We ran r2SCAN+U shifted to the HSE06 gap on Li2FeCl4 (space group Imma) and found that its direct-transition absorption onset at α = 1 × 10⁴ cm⁻¹ is 4.10 eV, its computed absorption onset energy minus bandgap is 0.12 eV, its direct-transition absorption onset at α = 10 × 10⁴ cm⁻¹ is 5.51 eV, its α_direct at λ = 589 nm is 0.00 per μm and its ideal PCE at 0.5 μm absorber thickness (direct transitions only) is 0.0 %. When Li2PbCdF8 (space group Cmmm) is calculated with r2SCAN shifted to the HSE06 gap, the direct-transition absorption onset at α = 1 × 10⁴ cm⁻¹ is 4.62 eV, the computed absorption onset energy minus bandgap is 0.66 eV, the direct-transition absorption onset at α = 10 × 10⁴ cm⁻¹ is 5.42 eV, the α_direct at λ = 589 nm is 0.00 per μm and the ideal PCE at 0.5 μm absorber thickness (direct transitions only) is 0.0 %. When C₈H₇N₃O₃ (space group Cc) is calculated with r2SCAN+rVV10 shifted to the HSE06 gap, the direct-transition absorption onset at α = 1 × 10⁴ cm⁻¹ is 2.79 eV, the computed absorption onset energy minus bandgap is 0.07 eV, the direct-transition absorption onset at α = 10 × 10⁴ cm⁻¹ is 3.01 eV, the α_direct at λ = 589 nm is 0.00 per μm and the ideal PCE at 0.5 μm absorber thickness (direct transitions only) is 7.2 %. We ran r2SCAN+rVV10 shifted to the HSE06 gap on NaSCN·2H₂O (space group P-1) and found that its direct-transition absorption onset at α = 1 × 10⁴ cm⁻¹ is 5.81 eV, its computed absorption onset energy minus bandgap is 0.17 eV, its direct-transition absorption onset at α = 10 × 10⁴ cm⁻¹ is 5.94 eV, its α_direct at λ = 589 nm is 0.00 per μm and its ideal PCE at 0.5 μm absorber thickness (direct transitions only) is 0.0 %.